Simulation summary

r²SCAN+rVV10 on rescaled r²SCAN geometries predicts that one P atom captured by the Ir monovacancy in IrO2 in P42/mnm (phosphorus with 6 O in its first coordination shell) (remark: not checked against measurements) has a binding energy of interstitial P to the vacancy (positive if they attract, without zero-point energy) of 7.82 eV and a binding energy of interstitial P to the vacancy (positive if they attract, with zero-point energy from r2SCAN) of 7.86 eV.

r2SCAN predicts that one P atom captured by the Si monovacancy in NbSi2 in P6222 (P coordinated by 5 Nb and 7 Si) (remark: not checked against measurements) has a binding energy of interstitial P to the vacancy (positive if they attract, without zero-point energy) of 5.55 eV and a binding energy of interstitial P to the vacancy (positive if they attract, with zero-point energy) of 5.56 eV.